PtO2, sheet; MACE-MPA-0 (machine-learned potential); average in-plane Young's modulus of the sheet: 115.6 N/m
WSSe, 2D slab; Stillinger-Weber (force field); average in-plane Young's modulus of the sheet: 122.0 N/m